We ran DFT (r2SCAN) on chromium at the aluminum position in ordered AlSb0.125As0.875 [F-43m, no. 216] (an ordered alloy, on the 16e site with 3 As + 1 Sb neighbours at a mean 2.49 Å) and found that its Bader charge on Cr for defect charge state q = +1 is 0.97 e, its Bader charge on Cr for defect charge state q = 0 is 0.95 e and its Bader charge on Cr for defect charge state q = -1 is 0.86 e.